DFT results

When an N dangling bond (backed by two Si) near the interface of SiO2 on Si3N4 (0.4 Å into the amorphous Si3N4 from interface 1) is calculated with TASK (remark: one site in one model; shallow levels aren't counted), the most stable defect charge state with the Fermi energy at the amorphous Si3N4 valence-band edge is 0.00 e and the thermodynamically stable charge state for EF at the a-Si3N4 CBM is -1 e.